Ca2RuH6 in Fm-3m, (111) surface, 12.3 Å film by HSE06 → calculated band-gap energy 3.91 eV